Simulation summary

formula	symmetry	case	functional	remark	result
ZnPtSr	P-6m2, #187	point defect In_Zn, substitution level 1/8	HSE06	-	density of states within about 0.4 eV of the Fermi level 0.362 states/eV per atom
(110)-oriented NiInSb surface	F-43m, #216	10.9 Å thin film	LDA	-	surface energy 0.94 J/m²
Bi₃Sc₅S	P6₃/mcm, #193	-	PBEsol	-	density of states within about 0.4 eV of the Fermi level 0.773 states/eV per atom; shear modulus (Hill average) 45.93 GPa; Young's modulus (Hill average) 115.3 GPa; elastic constant C11 155.9 GPa; elastic constant C12 56.39 GPa; elastic constant C13 41.05 GPa
(11-20)-oriented VKSe₂ surface	P6₃/mmc, #194	6.9 Å thin film	r²SCAN	doubtful: the cells may differ in a second way, such as a distortion that only some of them made, so their differences needn't come from the stated change	surface energy 0.33 J/m²
Ba₈SrCa₃N₄Bi₄	I4/mmm, #139	-	SevenNet-0 (machine-learned potential)	-	transverse speed of sound in a polycrystal 1.887 km/s; elastic Debye temperature 196.5 K
CsCl-type ruthenium monosilicide	-	point defect Au_Ru, substitution level 1/16	r2SCAN+SOC	-	density of states within about 0.4 eV of the Fermi level 0.307 states/eV per atom
Ni₅CoFe₆Mn₃	Cm, #8	-	MEAM (force field)	-	volume 11.6 Å³ per atom
In3GaP2As2	R3m	Sn substituting for P (site 1 of 4), 1 in 12	PET-OMAD-S (machine-learned potential)	-	substitution energy 1.50 eV
CaNb3O8	Cm	-	PBEsol	-	density of states within about 0.4 eV of the Fermi level 0.268 states/eV per atom
(100)-oriented Ni₂MgSi₂ surface	I4/mmm, #139	9.5 Å thin film	r2SCAN+rVV10	-	surface energy 1.68 J/m²
W₂NiCoP₄	P-3m1, #164	neutral point defect v_Ni, 32 atoms per supercell	HSE06	-	density of states within about 0.4 eV of the Fermi level 0.237 states/eV per atom
LaAgO₂	R-3m, #166	-	r²SCAN	-	elastic constant C44 7.71 GPa; Poisson's ratio (Hill average) 0.392